Calculated properties

monoclinic Hf2 Pt1 S1 Se3 Te2 (Cm, No. 8), +1% isotropic strain within the (001) plane; M05; calculated direct gap E_g,dir: 1.819 eV
CdZn2S3 (I-4m2), -1.5% biaxial strain in the (001) plane; PBEsol; lowest optical phonon frequency at Γ (imaginary shown as negative): 58.12 cm⁻¹; average κ_L at 300 K: 12.78 W m⁻¹ K⁻¹; phonon thermal conductivity κ_ph in the plane normal to c at 300 K: 14.05 W m⁻¹ K⁻¹; orientation-averaged phonon thermal conductivity at 300 K for isotopically pure material: 13.62 W m⁻¹ K⁻¹
rhombohedral Hg2 Mg2 Se3 Te1 (R3m, No. 160), +2% isotropic strain within the (11-20) plane; r2SCAN+SOC (remark: doubtful: the gap is so narrow that the bands may be crossed or inverted); calculated direct gap E_g,dir: 0.140 eV
rhombohedral MgO (magnesium monoxide) (R3m, No. 160); r2SCAN+D4; static dielectric constant ε_0: 5.6 [experiment: MgO (phase not stated): static permittivity 10 (single crystal, 77 K)]
SrV2O6 (C2/m), +2.4% biaxial strain in the (010) plane, other dimensions held; r²SCAN (remark: without LO-TO splitting); highest phonon wavenumber at q = 0 (without LO–TO splitting): 950 cm⁻¹
cubic Ni1 Rh1 Zr6 (Pm-3, No. 200), lattice fixed to that of Nb6RhNi; r2SCAN+rVV10; electronic DOS in a window of about ±0.2 eV centered on the Fermi energy: 0.946 states/eV per atom
rhombohedral As2 Ga2 In3 Sb3 (R3m, No. 160); SevenNet-0 (machine-learned potential); polycrystalline shear modulus in the Voigt-Reuss-Hill approximation: 14.52 GPa; Hill Young's modulus E_H: 38.88 GPa; C11: 58.40 GPa; C12: 29.87 GPa; C13: 29.91 GPa; C33: 67.29 GPa
rhombohedral Be2 Mg1 S5 Zn2 (R3m, No. 160); PET-OMAD-S (machine-learned potential); volume per atom: 17.8 Å3/atom
trigonal Au1 Sb1 Sn1 (P3m1, No. 156); PBEsol; C13: 59.44 GPa; C33: 91.85 GPa; C44: 37.11 GPa; Poisson's ratio from the Hill-averaged bulk and shear moduli: 0.372; v_L (polycrystal): 3.003 km s⁻¹; transverse acoustic velocity v_T in polycrystalline form: 1.357 km s⁻¹
Ag2GaBTe3Se (P1); PBEsol (remark: doubtful); average electronic part of the relative permittivity: 11.85; isotropically averaged refractive index n(λ → ∞): 3.443
orthorhombic Ag4 In3 La2 Zn1 (Amm2, No. 38); PET-OMAD-S (machine-learned potential); volume per atom: 23.0 Å3/atom
chalcopyrite copper gallium ditelluride (I-42d, No. 122), -1.5% [110] uniaxial strain; HSE06; average lateral strain: 0.400 %
hexagonal Se2 Sn1 Zn1 (P6_3mc, No. 186); rev-vdW-DF2; E_form: -0.43 eV/atom
tetragonal Al2 Se2 Te1 (I4_1md, No. 109); PBEsol; polycrystalline shear modulus in the Voigt-Reuss-Hill approximation: 16.68 GPa; Hill Young's modulus E_H: 40.59 GPa; C11: 55.41 GPa; C12: 10.62 GPa; C13: 11.21 GPa
trigonal Cd6 S1 Se1 Te4 (P3m1, No. 156); r2SCAN+D3(BJ)-ATM; calculated direct gap E_g,dir: 0.716 eV
cubic Ga1 Mn2 Ti1 (Fm-3m, No. 225), +2.4% isotropic strain within the (001) plane; PBEsol (remark: doubtful); volume per atom: 12.9 Å3/atom
tetragonal Ba3 In2 O6 (I4/mmm, No. 139), +1% [110] uniaxial strain; MACE-MPA-0 (machine-learned potential); strain energy: 0.801 meV/atom; uniaxial stress (tension positive): 1.409 GPa
rhombohedral Cu1 K4 Rb1 Sb2 (R-3m, No. 166); PBEsol+D4+SOC; bulk elastic modulus: 18 GPa
tetragonal Ge1 Li2 Ra1 Se4 (I-42m, No. 121), -1.6% isotropic strain within the (001) plane; PET-MAD-S 1.6 (machine-learned potential); strain energy: 2.180 meV/atom; mean biaxial stress (tension positive): -0.806 GPa
tetragonal Ca1 Se5 Zn4 (I-4m2, No. 119); r²SCAN; unit cell dimension a: 4.090 angstrom; unit-cell edge length c: 29.73 angstrom; theoretical density: 4.652 g/cm^3; mean nearest-neighbour distance: 2.501 angstrom
monoclinic Ba2 Ca1 S1 Se3 Sn1 (Pm, No. 6); optPBE-vdW; volume per atom: 31.4 Å3/atom
rhombohedral Au2 In1 Sb1 (R-3m, No. 166), +2.4% [1-100] uniaxial strain; r²SCAN; electronic DOS in a window of about ±0.2 eV centered on the Fermi energy: 0.439 states/eV per atom; average v_F: 10.79 10⁵ m/s; uniaxial stress (tension positive): -0.237 GPa
rhombohedral Ag1 Ca2 Mg3 (R-3m, No. 166); r²SCAN; 300 K lattice-scattering resistivity in the basal plane: 8.676 uOhm cm; phonon resistivity ρ_ph parallel to c at T = 300 K: 8.884 uOhm cm; EPC constant λ: 0.231; electronic mean free path at T = 300 K: 16.06 nm
orthorhombic Ba2SiS4 (barium orthothiosilicate) (Ama2, No. 40); PET-OMAD-S (machine-learned potential); bulk elastic modulus: 33 GPa
AgZn2GaO4 (I-42m); PBEsol; bulk elastic modulus: 135 GPa
orthorhombic N2 Nb1 Ta1 (Pmm2, No. 25); PBEsol; polycrystalline shear modulus in the Voigt-Reuss-Hill approximation: 259.8 GPa; Hill Young's modulus E_H: 624.7 GPa; Poisson's ratio from the Hill-averaged bulk and shear moduli: 0.202; v_L (polycrystal): 7.691 km s⁻¹; transverse acoustic velocity v_T in polycrystalline form: 4.698 km s⁻¹
TiSi3C4 (P3m1); PET-OMAD-S (machine-learned potential); polycrystalline shear modulus in the Voigt-Reuss-Hill approximation: 105.1 GPa; Hill Young's modulus E_H: 267.1 GPa; C11: 391.9 GPa; C12: 108.9 GPa; C13: 80.57 GPa; C33: 427.0 GPa
trigonal Hf1 S2 Sn1 Te2 (P3m1, No. 156); optPBE-vdW; E_form: -0.74 eV/atom
Zr2SbP (P63/mmc); PET-OMAD-S (machine-learned potential); E_form: -1.23 eV/atom
rhombohedral Hg3 Mg1 Te5 Zn1 (R3m, No. 160), +2.4% [11-20] uniaxial strain; PBEsol (remark: without LO-TO splitting); highest phonon wavenumber at q = 0 (without LO–TO splitting): 256 cm⁻¹
orthorhombic Mo1 W3 (Cmmm, No. 65), lattice fixed to that of W3Cr; r²SCAN (remark: without LO-TO splitting); highest phonon wavenumber at q = 0 (without LO–TO splitting): 284 cm⁻¹
monoclinic SbSI (antimony sulphoiodide) (C2/m, No. 12); MACE-MPA-0+D3(BJ) (machine-learned potential); E_form: -0.56 eV/atom [experiment: SbSI (phase not stated): formation enthalpy -25.4 kcal/mol (vapour pressure measurement)]